DFT results

crystal, functional, remark, result
RuO(OH)* dissociation to RuO2* + H* at the (10-15) surface of ruthenium, rev-vdW-DF2, this method missed its lab check, activation barrier from the adsorbed reactant 0.78 eV
SiH2F2* dissociation to SiHF2* + H* at the (321) surface of molybdenum, rev-vdW-DF2, this method missed its lab check; it probably has a faster way to split, activation barrier from the adsorbed reactant 0.01 eV; energy of the transition state relative to the gas-phase reactant -2.01 eV